DFT results

r2SCAN+rVV10 gives a single Si atom interacting with a perfect free-standing graphene monolayer (where it lands) (remark: within the noise) a 3rd highest guest harmonic frequency in the rigid-membrane approximation of 90 cm^-1.